Calculated properties

compound; space group; case; method; remark; result; measured
(11-20)-oriented KVSe₂ surface; P6₃/mmc, No. 194; 8.7 Å film; r²SCAN; doubtful: the cells may differ in a second way, such as a distortion that only some of them made, so their differences needn't come from the stated change; γ_surf 0.5 J m-2; -
Hf₂ZrPd₄Si₄; C2/m, No. 12; neutral point defect Pdᵢ, 33-atom cell, from the pure elements; SCAN; doubtful: it includes the strain energy of another functional's geometry; energy of formation 2.3 eV; -
Ru12Al2Ga; I4/m; -; HSE; -; electronic density of states near the Fermi level (within about 0.4 eV) 0.823 states/eV per atom; -
GeS2; P42/nmc; -; rev-vdW-DF2; -; "strong optical absorption onset E_onset at 10 μm⁻¹ 3.122 eV; 589 nm reflectivity 24.66 %; 589 nm refractive index 2.959; 193 nm refractive index 1.798"; GeS2 (amorphous): refractive index 2.2 (at 589 nm)